crystal; symmetry; method; result
scandium molybdenum carbide Sc5Mo2C7; Cmmm; r2SCAN meta-GGA; "unscreened plasma energy of free electrons 2.42 eV; least unscreened plasma energy over polarisations 1.29 eV; lowest plasmon 12.26 eV; sunlight absorbed by an opaque piece 55 %; daylight through a 10 nm film 29 %; width of hyperbolic range 0.08 eV"
Y6PN2S2; C2/m; r2SCAN meta-GGA; "unscreened plasma energy of free electrons 3.17 eV; least unscreened plasma energy over polarisations 2.72 eV; lowest plasmon 14.03 eV; plasmonic quality −ε1/ε2 at 633 nm 0.10; sunlight absorbed by an opaque piece 57 %; daylight through a 10 nm film 59 %"
Pt2Te4Cl; R-3m; r2SCAN+rVV10; "unscreened plasma energy of free electrons 3.18 eV; least unscreened plasma energy over polarisations 2.34 eV; lowest plasmon 19.37 eV; sunlight absorbed by an opaque piece 45 %; daylight through a 10 nm film 17 %; width of hyperbolic range 0.00 eV"
CaNi5 intermetallic; Imma; r2SCAN meta-GGA; "unscreened plasma energy of free electrons 4.43 eV; least unscreened plasma energy over polarisations 4.21 eV; lowest plasmon 8.01 eV; plasmonic quality −ε1/ε2 at 633 nm 0.41; sunlight absorbed by an opaque piece 36 %; daylight through a 10 nm film 25 %"